Relaxed structures from a DFT study of these cases:
- an O vacancy with added H near the interface of amorphous SiO2 on β-Ga2O3(-201)
- an O vacancy near the interface of amorphous SiO2 on β-Ga2O3(-201)

They can include metastable forms and reference structures, such as a clean host or a free molecule. Learned potentials proposed many of the starting structures, and made any amorphous part.

A periodic cell (Ga60HO155Si33, charge +1), relaxed in r2SCAN:
249
Lattice="10.5862 0 0 0.3246 10.5813 0 0 0 27.0751" pbc="T T T"
Ga 4.092 6.853 0.3
Ga 7.991 0.613 0.371
Ga 10.259 2.908 0.638
Ga 1.753 4.781 0.69
O 9.778 1.126 0.847
O 3.505 5.186 0.856
O 5.816 7.194 0.902
O 8.046 9.416 0.901
O 1.418 3.049 1.132
O 8.961 6.554 1.06
O 2.064 0.344 1.228
Ga 6.372 8.859 1.312
O 10.758 8.897 1.274
O 6.942 1.657 1.419
O 3.033 8.016 1.39
O 4.11 2.401 1.481
O 6.29 4.498 1.463
O 5.133 10.131 1.529
O 9.071 3.874 1.587
O 0.833 5.989 1.706
Ga 4.551 4.111 2.214
Ga 0.147 0.098 2.28
Ga 5.313 1.233 2.336
Ga 7.437 3.257 2.304
Ga 6.579 6.128 2.328
Ga 9.029 8.476 2.275
Ga 2.469 2.114 2.409
Ga 1.472 7.567 2.427
Ga 3.519 9.627 2.412
Ga 9.688 5.478 2.539
O 7.194 8.018 2.98
O 0.785 1.539 3.328
O 1.703 9.333 3.334
O 9.521 10.071 3.272
O 2.976 3.695 3.416
O 5.075 5.7 3.394
O 10.034 7.303 3.425
O 3.483 0.764 3.46
O 5.778 2.895 3.457
O 7.949 5.333 3.454
O 6.352 0.126 3.653
O 8.516 2.303 3.674
O 4.523 8.568 3.692
O 10.702 4.406 3.756
O 2.303 6.567 3.809
Ga 8.025 0.623 4.167
Ga 10.219 2.702 4.195
Ga 1.835 4.842 4.228
Ga 4.036 6.896 4.258
Ga 6.19 9.062 4.255
Ga 1.538 9.44 5.218
Ga 3.409 0.96 5.294
Ga 5.584 3.105 5.255
Ga 7.769 5.242 5.29
Ga 9.935 7.332 5.286
O 5.081 1.441 5.894
O 7.265 3.58 5.886
O 9.448 5.673 5.918
O 1.016 7.802 5.883
O 3.201 9.873 5.867
O 0.041 0.052 6.008
O 6.581 6.444 6.016
O 8.727 8.525 6.003
O 7.877 0.731 6.058
O 2.25 2.162 6.082
O 10.078 2.831 6.078
O 4.434 4.288 6.072
O 1.664 4.942 6.103
O 3.842 7.063 6.11
O 6.017 9.191 6.088
Ga 9.389 10.049 7.024
Ga 6.098 0.378 7.112
Ga 0.682 1.58 7.054
Ga 8.29 2.479 7.067
Ga 2.879 3.71 7.084
Ga 10.497 4.566 7.114
Ga 5.05 5.823 7.078
Ga 2.075 6.696 7.088
Ga 7.204 7.939 7.094
Ga 4.23 8.825 7.107
O 9.484 1.226 8.079
O 3.271 5.443 8.112
O 5.452 7.579 8.087
O 2.689 8.226 8.134
O 7.615 9.694 8.093
O 4.851 10.383 8.121
O 6.769 1.895 8.19
O 1.09 3.328 8.16
O 8.945 3.955 8.193
O 0.536 6.098 8.151
O 1.655 0.518 8.326
O 6.094 4.775 8.319
O 8.242 6.843 8.32
O 10.39 8.982 8.29
O 3.898 2.669 8.353
Ga 9.937 7.296 8.85
Ga 3.343 0.998 8.877
Ga 5.581 3.115 8.909
Ga 7.778 5.168 8.918
Ga 1.503 9.41 8.866
Ga 9.348 1.332 9.899
Ga 5.294 7.68 9.932
Ga 7.456 9.799 9.948
Ga 0.946 3.436 10.023
Ga 3.113 5.553 9.954
O 7 8.093 10.44
O 4.802 6.005 10.473
O 9.148 10.269 10.474
O 0.377 1.796 10.623
O 2.622 3.908 10.616
O 3.127 1.188 10.712
O 2.024 6.807 10.744
O 9.821 7.33 10.721
O 4.232 8.943 10.69
O 1.323 9.461 10.722
O 5.581 3.297 10.783
O 7.649 5.201 10.807
O 6.003 0.342 10.855
O 10.358 4.587 10.928
O 8.291 2.267 11.272
Ga 0.52 6.178 11.693
Ga 7.986 7.038 11.663
Ga 2.704 8.391 11.719
Ga 10.206 9.149 11.659
Ga 4.598 10.577 11.72
Ga 5.719 4.987 11.799
Ga 1.476 0.703 11.895
Ga 6.392 1.939 11.853
Ga 3.524 2.875 12.026
Ga 8.786 4.155 11.993
O 8.606 8.664 12.525
O 10.396 0.143 12.692
O 4.771 1.595 12.727
O 6.37 6.507 12.659
O 3.017 10.044 12.661
O 0.715 7.848 12.844
Ga 9.159 1.41 12.851
O 1.937 2.307 12.917
O 4.21 4.463 12.865
O 1.467 5.16 13
O 8.996 5.899 12.962
O 3.676 7.334 12.959
O 6.967 3.617 13.176
O 9.7 3.088 13.338
O 7.466 0.692 13.377
Ga 7.246 9.236 13.601
Ga 0.863 3.555 13.735
Ga 3.121 5.755 13.656
Ga 5.37 7.769 13.68
H 7.182 1.212 14.161
Si 8.53 6.424 14.51
Si 0.632 7.814 14.483
O 7.546 7.671 14.703
Si 6.998 3.775 14.838
O 1.81 6.82 15.031
O 0.895 9.315 14.971
O 9.947 7.009 15.087
O 7.933 5.056 15.194
O 4.804 7.26 15.338
O 7.584 2.337 15.431
O 0.782 4.186 15.448
O 5.534 3.907 15.539
O 9.261 0.3 15.671
O 3.196 5.101 15.707
Si 1.565 5.473 15.976
Si 0.506 10.375 16.126
O 1.153 1.09 16.302
O 3.257 2.716 16.443
Si 8.117 1.165 16.452
Si 4.208 4.017 16.453
Si 4.829 7.991 16.745
O 6.852 0.284 16.939
O 3.886 9.334 16.862
O 6.352 8.428 17.151
Si 2.12 1.949 17.314
O 0.989 5.963 17.372
O 0.539 9.49 17.462
O 8.909 1.731 17.71
O 4.22 7.046 17.929
O 4.521 4.488 17.974
Si 6.735 9.715 18.041
O 8.063 4.122 18.17
O 3.002 0.999 18.252
O 1.285 2.913 18.32
Si 3.799 10.055 18.328
O 9.142 6.394 18.665
Si 4.867 5.864 18.81
O 6.465 6.123 18.807
Si 10.763 6.249 18.755
Si 8.425 2.72 18.88
O 5.352 10.063 18.863
Si 0.998 9.164 18.981
O 7.991 9.461 19.036
Si 7.891 5.452 19.088
O 2.589 9.375 19.187
O 0.731 7.623 19.346
O 7.057 2.169 19.552
Si 0.613 3.412 19.725
O 0.536 5.023 19.72
O 10.546 10.076 19.845
O 9.699 2.814 19.862
O 4.288 5.894 20.317
Si 8.999 9.766 20.284
O 7.901 4.957 20.627
O 8.097 0.434 21.103
Si 6.933 1.538 21.056
O 1.404 3.027 21.053
O 5.484 0.865 21.284
O 9.096 8.532 21.326
O 3.305 10.282 21.733
Si 4.38 5.587 21.929
Si 7.294 4.346 22.011
O 7.323 2.726 22.073
O 5.73 4.722 22.142
Si 4.132 0.81 22.174
O 3.548 2.297 22.183
Si 2.334 3.329 22.338
O 3.018 4.792 22.326
O 0.878 8.786 22.551
Si 9.818 8.651 22.782
Si 2.157 9.776 22.831
O 4.502 6.873 22.912
O 8.259 4.921 23.161
O 1.181 0.584 23.308
O 9.272 10.011 23.498
O 9.307 7.348 23.598
O 4.552 0.506 23.704
O 1.463 3.098 23.712
O 3.057 9.186 24.032
Si 8.251 6.216 24.132
O 6.711 6.626 24.25
Si 0.917 1.727 24.394
Si 5.203 7.174 24.379
O 9.923 1.612 24.747
O 5.519 8.752 24.665
Si 4.398 9.887 24.656
Si 8.988 0.256 24.888
O 8.694 5.791 25.612
O 4.258 6.667 25.576
O 7.668 0.74 25.655
O 1.667 1.436 25.819
O 9.91 9.711 25.916
O 4.074 10.466 26.135
O 10.803 7.236 26.31
O 1.79 9.381 26.335
Si 2.25 0.174 26.669
O 10.702 4.644 26.715
Si 0.357 8.788 26.693
Si 9.769 6.047 26.764

A periodic cell (Ga60HO155Si33, charge +3), relaxed in HSE06:
249
Lattice="10.5862 0 0 0.3246 10.5813 0 0 0 27.0751" pbc="T T T"
Ga 4.16 6.839 0.31
Ga 8.049 0.603 0.371
Ga 10.32 2.907 0.649
Ga 1.804 4.784 0.686
O 9.825 1.133 0.862
O 3.554 5.188 0.883
O 5.873 7.189 0.935
O 8.107 9.418 0.941
O 1.482 3.051 1.131
O 9.007 6.523 1.077
O 2.105 0.324 1.224
Ga 6.435 8.853 1.306
O 10.81 8.871 1.3
O 7.016 1.649 1.442
O 3.111 8.008 1.413
O 4.174 2.408 1.501
O 6.355 4.503 1.498
O 5.204 10.127 1.546
O 9.157 3.853 1.653
O 0.906 5.977 1.742
Ga 4.61 4.119 2.219
Ga 0.213 0.104 2.269
Ga 5.377 1.236 2.324
Ga 7.498 3.252 2.305
Ga 9.088 8.491 2.308
Ga 2.53 2.127 2.407
Ga 6.644 6.132 2.354
Ga 1.545 7.57 2.418
Ga 3.579 9.631 2.398
Ga 9.756 5.485 2.546
O 7.25 8.033 3.007
O 0.838 1.555 3.321
O 1.77 9.335 3.339
O 9.591 10.084 3.287
O 3.036 3.705 3.432
O 5.144 5.711 3.432
O 10.091 7.311 3.449
O 3.531 0.768 3.458
O 5.84 2.899 3.47
O 8.021 5.366 3.485
O 6.399 0.152 3.686
O 8.56 2.327 3.725
O 4.568 8.596 3.731
O 0.173 4.443 3.815
O 2.362 6.596 3.847
Ga 8.086 0.632 4.148
Ga 10.278 2.725 4.166
Ga 1.904 4.865 4.223
Ga 6.241 9.082 4.248
Ga 4.099 6.915 4.263
Ga 1.646 9.429 5.204
Ga 3.504 0.957 5.277
Ga 5.671 3.105 5.256
Ga 7.864 5.247 5.3
Ga 10.043 7.326 5.293
O 5.158 1.45 5.92
O 7.335 3.602 5.927
O 1.105 7.818 5.928
O 3.286 9.889 5.901
O 0.151 0.039 6.009
O 9.524 5.695 5.982
O 7.968 0.711 6.058
O 2.359 2.159 6.094
O 10.169 2.848 6.08
O 4.543 4.285 6.123
O 1.78 4.968 6.131
O 6.7 6.422 6.113
O 3.953 7.073 6.143
O 8.848 8.501 6.075
O 6.117 9.183 6.105
Ga 0.781 1.577 6.997
Ga 8.391 2.479 7.03
Ga 9.504 10.053 6.999
Ga 6.199 0.366 7.093
Ga 2.975 3.714 7.071
Ga 10.601 4.581 7.116
Ga 5.144 5.823 7.096
Ga 2.184 6.713 7.11
Ga 7.306 7.951 7.108
Ga 4.329 8.833 7.117
O 9.591 1.234 8.032
O 1.205 3.353 8.142
O 5.57 7.595 8.149
O 7.706 9.694 8.134
O 4.945 10.388 8.14
O 6.882 1.878 8.168
O 9.03 3.968 8.225
O 3.403 5.489 8.182
O 0.638 6.127 8.177
O 2.794 8.245 8.168
O 1.718 0.553 8.345
O 10.478 9.032 8.349
O 3.978 2.689 8.371
O 6.143 4.787 8.419
O 8.306 6.893 8.44
Ga 3.422 1.013 8.825
Ga 10.035 7.327 8.825
Ga 5.689 3.066 8.868
Ga 7.848 5.187 8.887
Ga 1.609 9.434 8.863
Ga 9.483 1.403 9.813
Ga 1.13 3.475 9.975
Ga 3.341 5.59 10.013
Ga 5.493 7.704 9.964
Ga 7.592 9.868 9.962
O 9.27 10.37 10.539
O 0.475 1.883 10.638
O 2.776 3.954 10.641
O 7.129 8.192 10.65
O 3.204 1.197 10.688
O 5.012 6.075 10.685
O 9.954 7.43 10.74
O 1.497 9.482 10.746
O 5.686 3.19 10.754
O 10.573 4.731 10.796
O 4.432 8.926 10.784
O 6.111 0.37 10.861
O 7.681 5.31 10.882
O 2.278 6.846 10.88
O 8.436 2.447 11.076
Ga 4.386 0.049 11.647
Ga 9.035 4.202 11.732
Ga 5.906 4.777 11.722
Ga 0.711 6.248 11.7
Ga 8.266 7.182 11.673
Ga 10.398 9.246 11.658
Ga 2.91 8.429 11.777
Ga 1.631 0.736 11.893
Ga 6.522 1.898 11.945
Ga 3.638 2.878 12.022
Ga 9.353 1.566 12.588
O 10.554 0.241 12.682
O 4.84 1.583 12.736
O 8.844 8.772 12.735
O 3.179 10.067 12.686
O 4.35 4.497 12.816
O 2.053 2.351 12.917
O 9.182 5.815 12.863
O 0.71 7.842 12.873
O 1.601 5.211 13.035
O 6.854 3.675 13.148
O 7.713 0.996 13.168
O 9.818 3.214 13.165
O 3.894 7.367 13.159
O 7.021 6.867 13.395
Ga 0.948 3.587 13.702
Ga 3.257 5.713 13.652
Ga 8.11 9.933 13.881
Ga 5.479 7.74 14.008
O 6.281 9.469 14.131
Si 8.332 6.206 14.219
Si 0.264 7.842 14.454
H 5.735 10.161 14.531
Si 6.785 3.736 14.81
O 9.341 7.282 14.914
O 0.496 9.361 14.903
O 7.76 5.025 15.143
O 1.317 6.879 15.169
O 0.629 4.183 15.386
O 7.356 2.381 15.492
O 5.306 3.925 15.47
O 8.781 0.116 15.579
O 3.027 5.22 15.613
O 5.038 7.053 15.582
Si 1.357 5.473 15.966
Si 10.753 10.373 16.105
O 0.766 1.126 16.225
O 2.936 2.815 16.285
Si 3.977 4.047 16.387
Si 7.787 1.178 16.461
O 3.852 9.174 16.811
Si 4.848 7.883 16.934
O 6.547 0.333 17.027
Si 1.87 1.95 17.18
O 6.34 8.414 17.307
O 0.849 5.782 17.426
O 10.833 9.481 17.414
O 8.78 1.595 17.631
O 2.864 0.923 17.879
O 4.276 4.451 17.916
O 4.154 7.008 18.092
O 8.049 3.984 18.194
Si 6.557 9.758 18.179
Si 3.62 10.011 18.208
O 1.173 2.851 18.315
O 6.35 5.888 18.747
O 9.001 6.31 18.672
Si 10.617 6.163 18.781
Si 8.389 2.571 18.88
Si 4.752 5.723 18.862
Si 0.787 9.134 18.92
O 5.109 10.045 18.881
O 2.37 9.416 19.044
Si 7.799 5.309 19.104
O 7.804 9.54 19.166
O 0.591 7.581 19.254
O 7.042 2.019 19.576
Si 0.531 3.344 19.744
O 9.663 2.638 19.843
O 0.371 4.949 19.763
O 10.388 10.035 19.824
O 4.232 5.721 20.371
Si 8.884 9.732 20.381
O 7.805 4.862 20.645
O 1.357 2.997 21.047
Si 6.883 1.465 21.114
O 8.051 0.38 21.258
O 5.434 0.785 21.272
O 9.045 8.463 21.357
O 3.266 10.192 21.709
Si 4.336 5.495 22
O 3.488 2.223 22.111
O 7.253 2.666 22.104
Si 7.24 4.278 22.061
Si 4.073 0.739 22.15
O 5.685 4.647 22.226
Si 2.291 3.259 22.343
O 2.973 4.718 22.395
O 0.86 8.706 22.527
Si 9.812 8.556 22.8
Si 2.134 9.694 22.824
O 4.482 6.809 22.931
O 8.237 4.845 23.18
O 1.161 0.502 23.298
O 9.272 9.891 23.549
O 9.337 7.235 23.593
O 4.483 0.474 23.685
O 1.431 3.012 23.708
O 3.037 9.123 24.03
Si 8.255 6.144 24.144
O 6.729 6.601 24.242
Si 0.896 1.641 24.385
Si 5.22 7.14 24.373
O 5.517 8.726 24.612
Si 4.378 9.839 24.635
O 9.905 1.54 24.726
Si 8.984 0.187 24.9
O 8.695 5.737 25.631
O 4.307 6.649 25.596
O 7.671 0.68 25.669
O 1.649 1.364 25.81
O 9.936 9.702 25.971
O 4.082 10.414 26.123
O 10.802 7.21 26.319
O 1.817 9.321 26.362
Si 2.264 0.125 26.662
O 0.147 4.633 26.742
Si 0.377 8.753 26.714
Si 9.778 6.018 26.766

A periodic cell (Ga60HO155Si33, charge +2, net moment 1 μB), relaxed in HSE06:
249
Lattice="10.5862 0 0 0.3246 10.5813 0 0 0 27.0751" pbc="T T T"
Ga 4.14 6.821 0.314
Ga 8.031 0.587 0.374
Ga 10.293 2.897 0.653
Ga 1.788 4.763 0.695
O 9.805 1.121 0.865
O 3.538 5.165 0.876
O 5.852 7.166 0.94
O 8.084 9.396 0.921
O 1.451 3.035 1.144
O 9.011 6.541 1.085
O 2.094 0.322 1.238
Ga 6.415 8.831 1.313
O 10.801 8.877 1.29
O 6.984 1.627 1.434
O 3.081 7.988 1.406
O 4.147 2.38 1.502
O 6.327 4.479 1.499
O 9.116 3.852 1.628
O 5.178 10.099 1.551
O 0.877 5.962 1.73
Ga 4.586 4.089 2.226
Ga 0.183 0.082 2.278
Ga 5.351 1.209 2.333
Ga 7.472 3.227 2.305
Ga 9.071 8.453 2.283
Ga 2.503 2.096 2.414
Ga 6.611 6.107 2.362
Ga 1.522 7.545 2.428
Ga 3.555 9.604 2.412
Ga 9.73 5.463 2.553
O 7.23 8.006 2.997
O 0.813 1.524 3.328
O 1.743 9.305 3.342
O 9.559 10.052 3.273
O 3.012 3.675 3.429
O 5.114 5.678 3.431
O 10.073 7.285 3.442
O 3.508 0.738 3.466
O 5.813 2.869 3.471
O 7.993 5.338 3.483
O 6.38 0.115 3.674
O 8.544 2.29 3.7
O 4.549 8.552 3.717
O 0.152 4.401 3.794
O 2.34 6.552 3.832
Ga 8.063 0.599 4.152
Ga 10.252 2.69 4.183
Ga 1.878 4.826 4.235
Ga 6.218 9.049 4.248
Ga 4.07 6.879 4.27
Ga 1.593 9.393 5.215
Ga 3.454 0.918 5.291
Ga 5.631 3.062 5.263
Ga 7.821 5.205 5.304
Ga 9.995 7.292 5.291
O 5.119 1.402 5.907
O 7.302 3.552 5.912
O 1.066 7.768 5.908
O 3.245 9.838 5.883
O 0.1 0.007 6.007
O 7.929 0.677 6.05
O 9.489 5.649 5.957
O 8.79 8.466 6.042
O 2.305 2.12 6.092
O 10.126 2.807 6.081
O 4.495 4.234 6.127
O 1.74 4.919 6.127
O 6.643 6.379 6.091
O 3.9 7.021 6.138
O 6.066 9.136 6.093
Ga 0.732 1.536 7.027
Ga 8.347 2.437 7.048
Ga 9.447 10.014 7.004
Ga 6.147 0.32 7.093
Ga 2.927 3.663 7.092
Ga 10.55 4.535 7.116
Ga 5.095 5.776 7.103
Ga 2.135 6.662 7.11
Ga 7.255 7.903 7.098
Ga 4.274 8.785 7.115
O 9.542 1.199 8.054
O 1.152 3.308 8.144
O 5.499 7.534 8.13
O 7.653 9.64 8.1
O 4.895 10.334 8.124
O 6.829 1.833 8.154
O 8.977 3.932 8.212
O 3.348 5.429 8.187
O 0.589 6.071 8.158
O 2.736 8.195 8.153
O 1.695 0.49 8.327
O 10.434 8.965 8.299
O 3.934 2.621 8.373
O 6.102 4.734 8.405
O 8.264 6.832 8.394
Ga 9.988 7.272 8.809
Ga 3.386 0.947 8.869
Ga 5.641 3.018 8.871
Ga 7.799 5.142 8.909
Ga 1.548 9.385 8.857
Ga 9.417 1.343 9.862
Ga 7.505 9.786 9.938
Ga 1.044 3.417 9.989
Ga 3.251 5.514 10.028
Ga 5.363 7.632 9.951
O 9.19 10.285 10.457
O 0.448 1.797 10.598
O 2.706 3.869 10.634
O 7.023 8.098 10.555
O 3.154 1.113 10.714
O 5.672 3.127 10.747
O 4.932 5.989 10.682
O 9.893 7.34 10.696
O 1.385 9.418 10.719
O 5.997 0.292 10.784
O 10.464 4.625 10.827
O 4.287 8.841 10.759
O 7.623 5.258 10.873
O 2.154 6.756 10.859
O 8.38 2.353 11.145
Ga 8.182 7.125 11.603
Ga 10.277 9.202 11.638
Ga 5.845 4.703 11.739
Ga 0.583 6.176 11.713
Ga 4.647 10.494 11.715
Ga 8.926 4.118 11.816
Ga 2.755 8.355 11.77
Ga 1.529 0.677 11.883
Ga 6.454 1.771 11.887
Ga 3.556 2.776 12.017
O 8.684 8.716 12.56
O 10.445 0.186 12.653
O 4.78 1.525 12.716
O 3.038 9.993 12.677
Ga 9.203 1.464 12.781
O 4.281 4.388 12.809
O 9.148 5.805 12.843
O 1.972 2.277 12.927
O 0.659 7.842 12.851
O 1.499 5.123 13.024
O 6.891 3.749 13.147
O 3.757 7.245 13.104
O 7.542 0.874 13.175
O 9.737 3.132 13.251
O 6.961 6.867 13.383
O 5.729 9.495 13.484
Ga 3.165 5.603 13.607
Ga 0.881 3.508 13.741
Ga 7.768 9.715 13.833
Ga 5.34 7.701 13.889
H 5.266 10.105 14.082
Si 8.325 6.29 14.192
Si 0.298 7.885 14.459
Si 6.88 3.808 14.814
O 9.357 7.356 14.86
O 0.665 9.36 14.951
O 1.301 6.827 15.118
O 7.827 5.11 15.156
O 0.706 4.125 15.441
O 7.503 2.479 15.479
O 5.404 4.023 15.472
O 9.196 0.44 15.645
O 3.07 5.25 15.605
O 5.019 7.203 15.555
Si 1.391 5.461 15.967
Si 0.41 10.451 16.123
O 1.122 1.121 16.292
Si 8.047 1.296 16.439
O 3.123 2.893 16.402
Si 4.1 4.168 16.411
O 3.991 9.375 16.829
Si 4.947 8.048 16.901
O 6.819 0.398 16.985
O 6.475 8.506 17.215
Si 2.08 2.015 17.293
O 0.902 5.819 17.427
O 0.456 9.557 17.446
O 8.888 1.806 17.695
O 4.43 4.651 17.911
O 3.095 1.088 18.107
O 4.279 7.201 18.105
Si 6.772 9.829 18.099
O 8.063 4.158 18.241
Si 3.825 10.139 18.278
O 1.268 2.902 18.37
Si 10.762 6.244 18.82
O 9.146 6.419 18.784
Si 8.432 2.744 18.915
Si 4.865 5.915 18.88
O 6.464 6.121 18.855
Si 0.987 9.209 18.94
O 5.351 10.116 18.871
O 2.57 9.504 19.088
O 8.011 9.567 19.093
Si 7.891 5.469 19.175
O 0.797 7.647 19.261
O 7.088 2.159 19.603
Si 0.619 3.427 19.778
O 0.557 5.042 19.805
O 9.705 2.831 19.892
O 10.569 10.087 19.863
Si 9.034 9.802 20.34
O 4.296 5.849 20.377
O 7.88 4.968 20.703
Si 6.963 1.535 21.109
O 1.417 3.022 21.09
O 8.147 0.455 21.185
O 5.518 0.848 21.312
O 9.138 8.538 21.339
O 3.342 10.256 21.746
Si 4.391 5.564 21.993
O 7.327 2.721 22.129
Si 7.295 4.335 22.083
Si 4.159 0.793 22.19
O 3.562 2.273 22.183
O 5.734 4.703 22.222
Si 2.355 3.307 22.371
O 3.032 4.771 22.384
O 0.92 8.762 22.559
Si 9.865 8.62 22.795
Si 2.193 9.756 22.843
O 4.523 6.865 22.947
O 8.278 4.89 23.223
O 1.213 0.562 23.313
O 9.314 9.961 23.531
O 9.362 7.305 23.59
O 4.573 0.498 23.72
O 1.49 3.069 23.742
O 3.088 9.178 24.051
Si 8.29 6.209 24.154
O 6.761 6.654 24.248
Si 0.939 1.695 24.404
Si 5.245 7.171 24.399
O 9.947 1.58 24.748
O 5.542 8.748 24.695
Si 4.424 9.882 24.672
Si 9.022 0.225 24.902
O 8.718 5.806 25.643
O 4.322 6.643 25.599
O 7.702 0.709 25.665
O 1.677 1.405 25.833
O 9.95 9.704 25.951
O 4.101 10.465 26.15
O 0.256 7.219 26.332
O 1.831 9.353 26.357
Si 2.276 0.154 26.678
O 10.725 4.631 26.739
Si 0.396 8.769 26.71
Si 9.804 6.038 26.783
